Computed values

At the PBE0@PBE level, HfSnSi₂O₈ in No. 119 shows a calculated smallest direct gap of 5.153 eV.
At the HSE06@PBE level, Mo₂SSe₂Te in No. 11 shows a calculated smallest direct gap of 1.762 eV.
At the PBEsol level, ScInO3 in C2/m shows a calculated smallest direct gap of 2.966 eV.
At the BLYP level, Zn₅HgTe₆ in No. 156 shows a calculated smallest direct gap of 0.668 eV.
At the HSE06@PBE level, Ge₃SiO₈ in No. 148 ((0001) biaxial strain, ε = +1.2%) shows a calculated smallest direct gap of 3.122 eV.
At the PBEsol+D3(BJ) level, BNO₄ in No. 4 (at 15 GPa) shows a calculated smallest direct gap of 5.681 eV.
At the HSE06@PBE level, Si3Ge3N8 in Pm (+3% shear strain between [100] and [010]) shows a calculated smallest direct gap of 4.652 eV.
According to PBEsol+D3(BJ), HgZn₃Se₂Te₂ in No. 25 (+1.5% strain along [100], no Poisson relaxation) has a calculated smallest direct gap of 0.330 eV.